LiCuAl₂S₄ (space group #82) by PET-OMat-S (machine-learned potential) -> B_0 63 GPa
HfZrN (space group P2/m) by HSE06 -> cell volume per atom 15.9 Å3/atom
ScZrP2 (space group R-3m) by RPA@r2SCAN -> formation energy per atom -1.55 eV per atom
Zr2Sn2S4Se3Te (space group P3m1), 4 + 4 superlattice by r2SCAN+D3(BJ) -> cell volume per atom 25.0 Å3/atom